Computed values

We ran HSE on the point defect Oᵢ in alpha-quartz SiO₂ (P3₂21) (charge -1, spin 1/2, about C1 symmetry, nucleus: O with 2 Si at 1.69 to 1.80 Å, part of the defect, 1.98 Å from the atom with the most spin) (remark: the sign means little, as η is near 1) and found that its ¹⁷O nuclear quadrupole coupling e²Qq/h is 6.21 MHz and its EFG asymmetry parameter η is 0.99. When Mg on Hf's site next to a vacancy of O in monoclinic HfO2 (P21/c) (charge +1, spin 1/2, on the O site with 3 Hf at a mean 2.08 Å, about C1 symmetry, nucleus: O with 2 Hf at 2.00 to 2.10 Å and 1 Mg at 2.11 Å, 2.57 Å from the atom with the most spin) is calculated with r²SCAN on HSE06 geometries (remark: this charge is never the stable one), the ¹⁷O nuclear quadrupole coupling e²Qq/h is 2.00 MHz and the site spin magnetisation (Voronoi-cell integration) is 0.105 electrons.